{"formula": "tetragonal Rb2KNiF6", "sg": "I4/mmm, no. 139", "xc": "r2SCAN+U", "valence band edge splitting ΔE_v between spin channels [eV]": 1.03, "conduction band edge splitting ΔE_c between spin channels [eV]": 1.40}
{"formula": "tetragonal Ti2Ni9Ga", "sg": "P4/mmm, no. 123", "xc": "DFT (r2SCAN)", "reflectance at 450 nm [%]": 64, "reflectance at 550 nm [%]": 65, "reflectance at 633 nm [%]": 68, "reflectance at 650 nm [%]": 68}
{"formula": "YPdAl4", "sg": "Cmcm", "xc": "DFT (r2SCAN)", "bulk resistivity times mean free path along the axis where the product is largest [×10⁻¹⁶ Ω m²]": 35.3}
{"formula": "tetragonal TaNi14Al", "sg": "P4/mmm, no. 123", "xc": "DFT (r2SCAN)", "closest Ni–Ni contact distance [Å]": 2.45, "nearest-neighbour Ni–Al distance [Å]": 2.50, "nearest-neighbour Ta–Ni distance [Å]": 2.50}